Calculated properties

Within r²SCAN, boric oxide-I is found to have a mass density of 2.52 g/cm3, a formation energy ΔEcp relative to the most competing phases of -1284 meV atom⁻¹ and a cohesive energy per atom of 6.72 eV/atom. Experimentally, B2O3 (P3121) has a density of 2.56 g/cm³ (B2O3-I (hexagonal)) and a cohesive energy of 6.4718 eV per atom (hexagonal, 0 K).